Simulation summary

HSE06 + transition-state theory with r2SCAN prefactors predicts that H interstitial in amorphous In-Zn-O (In:Zn = 1:1) (model 4 (162 atoms/cell)) (remark: a learned potential made the glass; the activation energy is too high, to judge by measurements; corrected for the glass's own relaxation) has an activation energy of the defect's diffusivity at charge +1, 100 to 400 °C of 1.40 eV and a log10 of the frequency factor D_0 for diffusion in cm²/s, charge +1, 100–400 °C of -1.8.
scalar-relativistic r2SCAN predicts that the iron–bismuth neutral-atom pair in isolation (lowest-lying electronic state obtained) has an energy gap between the two lowest electronic configurations found at 2 Å of 0.02 eV, an energy gap between the two lowest electronic configurations found at 2.2 Å of 0.09 eV and an energy gap between the two lowest electronic configurations found at 2.4 Å of 0.09 eV.
CCSD(T)//ωB97X-D3(BJ) gives the gas-phase dissociation Hdmpd → CH3C(CH)CH3 + CH3CCH2 (parent molecule: 2,4-dimethyl-1,3-pentadiene) (remark: not checked against measurements) a bond strength (BDE, 0 K) of 4.73 eV.
DLPNO-CCSD(T)/CBS//B3LYP-D4 plus ωB97M-V/SMD solvation with no outer waters and a literature proton hydration energy gives the deprotonation of [AsCl(OH)2] to [AsOCl(OH)]⁻ and H⁺ in aqueous solution (remark: the same calculation in ωB97M-V/SMD missed its lab check; the method's mean absolute error on like measurements is 4.4 log units) a pKa (25 °C) of 8.5.
r2SCAN+rVV10//rev-vdW-DF2 gives the reaction MoI4* + SiH3* → MoI3* + SiH3I* on Si-terminated hexagonal MoSi2(10-11) (remark: this method puts whole depositions too far uphill; the surface itself rearranges) a Δ_rE for separately adsorbed species of 0.78 eV.
LAK + Boltzmann transport with a constant mean free path predicts that hexagonal LaPdSb (space group P6_3/mmc) (r2SCAN lattice parameters and atomic positions) (remark: the same calculation in r2SCAN missed its lab check; without dispersion, so weakly bound layers or chains may lie too far apart; so anisotropic that a polycrystal's value can lie far from the mean) has an apparent charge-carrier density from the modulus of the mean Hall constant at 295 K of 0.770 ×10²² cm⁻³ and a μ_H/λ at 295 K (mean free path λ in nm) of 0.597 cm² V⁻¹ s⁻¹.
harmonic transition-state theory on RPBE//rev-vdW-DF2 gives the elementary step cyclo-C5* → CCCCC* on the Mo(110) surface (ring-C5: a ring of bare carbon atoms) a log10 of the forward rate constant in s⁻¹ at 200 °C of 9.4, a log10 of the forward rate constant in s⁻¹ at 300 °C of 10.1, a log10 of the forward rate constant in s⁻¹ at 400 °C of 10.6 and a base-10 logarithm of the reverse reaction rate constant in s⁻¹ at 300 °C of -1.5.
r2SCAN predicts that Sr on C's site in 4H-SiC (space group P63mc) (on the 2a site with 4 Si neighbours at a mean 1.89 Å) (remark: this charge state isn't settled) has a QTAIM charge of the Sr atom with the defect in the +2 charge state of 1.21 e.
r2SCAN on r2SCAN+rVV10 geometries gives an m-HfO2 (-111) slab in vacuum (P21/c, 6 cation layers) (bare, doped with 1 Zr for Hf per 44 Å² cell, dopants in the outermost cation layer) (remark: not checked against measurements) a solution energy (taking up monoclinic ZrO2 and giving off monoclinic HfO2) of -0.143 eV per Zr and a Δ(E_vac,near − E_vac,far) on doping (faces near to and far from the dopants) of -0.05 eV.
ωB97X-D3(BJ) gives gaseous TaF4(OSiMe3) (name: tetrafluoro(trimethylsiloxo)tantalum) a largest ∠F–Ta–O of 113 degrees.
PBEsol predicts that a periodically ordered alloy containing 1 Ga_Si per 16 Si lattice sites in silicon (space group Fd-3m) (Si15Ga (F-43m), uncharged cell, pure shear stress on (111) along [11-2], other stresses zero) (remark: not checked against measurements; earlier instabilities weren't tested) has a τ_ideal (true shear stress, first peak) of 6.13 GPa, a critical engineering shear strain at the stress peak of 28 % and a relative change in ideal shear strength τ_max vs. the pure host of -8.5 %.
r2SCAN gives amorphous Ru50Ta50 with one Ta atom replaced by Zr (arithmetic mean over sites) (remark: this method missed its lab check; a learned potential made the glass; only 2 sites gave a value; sites were chosen for an easy hop of the host's atom) an E_a(vacancy hop) − E_a(Ta self-hop), from barrier difference minus vacancy binding of -0.62 eV.